At the r²SCAN level, intermetallic BaSrCa2Cu (P4/mmm) shows an intensity reflection coefficient at 450 nm of 54 %, an intensity reflection coefficient at 550 nm of 50 %, an intensity reflection coefficient at 633 nm of 57 % and an intensity reflection coefficient at 650 nm of 59 %.
According to r²SCAN, intermetallic ScRuIn5 (P4/mmm) has a wavelength of the dip in reflectivity of 520 nm and a R_min at the reflectivity dip of 51 %.